DFT results

PBEsol run on UFe4Si4 [I4/m] (remark: not the ground state; doubtful) finished: minimum first-shell distance around U = 2.952 Å